Computed values

PBE run on CaCu4Li (space group #65) finished: longest center-to-vertex distance in the Cu coordination polyhedron = 3.041 Å
LDA run on ZrHfCl6 (space group P-31m) (remark: doubtful: it includes the strain energy of another functional's geometry) finished: E_f = -1.95 eV/atom
PBE run on In4PAsSb2 (space group R3m), +1% biaxial strain in the (0001) plane (remark: doubtful) finished: DOS within ~0.2 eV of E_F = 0.051 states/eV per atom
AM05 run on ordered Zr0.5Ti0.5Ge (space group #38), uniaxially strained by +1.5% along [100], zero transverse strain finished: DOS within ~0.2 eV of E_F = 0.497 states/eV per atom
PBEsol run on MnFe3Co4 (space group Cm), +1.6% biaxial strain in the (001) plane (remark: doubtful) finished: DOS within ~0.2 eV of E_F = 0.997 states/eV per atom
SCAN run on ordered InAl0.5Ga0.5O3 (space group #146) (remark: doubtful: it includes the strain energy of another functional's geometry) finished: E_f = -2.22 eV/atom
LDA run on CaCdO4Sn2 (space group #6) finished: average distance from the Ca site to its 4 nearest neighbors = 2.228 Å
PBEsol run on CGeSn2 (space group #8) finished: DOS within ~0.2 eV of E_F = 0.098 states/eV per atom